Computed values

[r2SCAN] intermetallic Sc4ZrNb3Al6 (P6mm, No. 183), (11-21) surface: surface energy = 1.83 J/m²
[HSE06] indium borate (P6322, No. 182): magnetic moment = 0.00 μB per atom
[r2SCAN] BaSiP2 (C2/c, No. 15): volume = 24.8 Å³ per atom
[r2SCAN+D4] V2(OH)2C (C2/m, No. 12): calculated band gap = 0.80 eV
[r2SCAN] Mg3Hg(SO4)4 (P-4m2, No. 115): formation energy = -1.77 eV per atom
[r2SCAN] neodymium dititanate pyrochlore, (110) surface (remark: 4f levels left out): ionization energy = 5.72 eV
[r2SCAN] intermetallic ScVGa4 (I-4m2, No. 119): magnetic moment = 0.00 μB per atom
[r2SCAN] Lu6Y6Ni2CuGa3Ge6 (Pm, No. 6) (remark: the magnetic order is undecided): largest atomic moment = 0.10 μB, magnetisation = 0.03 T, size of the spin polarisation at Fermi level = 19 %
[r2SCAN] intermetallic Li4PtAg4Sn3 (P31m, No. 157): formation energy = -0.33 eV per atom
[r2SCAN] double perovskite LiBa2OsO6, (331) surface: surface energy = 0.72 J/m²
[r2SCAN+U+rVV10] nickel molybdenum oxide Ni3Mo4O15 (Cc, No. 9): magnetic moment = 0.00 μB per atom
[a fit to the RPA's screening (on r2SCAN's bands)] strontium bismuth scandium oxide Sr2BiScO6 (P21/c, No. 14): inverse range of the screening = 1.39 Å⁻¹